Calculations on the band of the O-C stretch of CH3 bonded to O (mixed with the Hf-O stretch of O bonded to C and Hf; the highest in wavenumber of 3 such; one mode per cell) at the reacting site before the step O-Hf(OMe)3* → O-HfH(OMe)2* + H2C=O (earlier: Hf(OMe)4 monomer binds at O-H and loses OMe as MeOH) on OH-terminated α-cristobalite SiO2(101) with 4.9 single Si-OH groups per nm² (1.6 nm² cell) with GGA-PBEsol (remark: not checked against measurements; rough, from few k-points) yield an IR intensity per cell summed over both in-plane directions of 160 km/mol.